DFT results

CrTiCl₆ (No. 146) by rev-vdW-DF2 => maximum site-projected spin moment 2.992 μ_B
ordered Mg₀.₅Zn₀.₅O (No. 166), neutral point defect V_Zn, biaxial ε∥ = -1.6% in (0001) ({111} in cubic indices), 28 atoms/cell by LAK => maximum site-projected spin moment 0.148 μ_B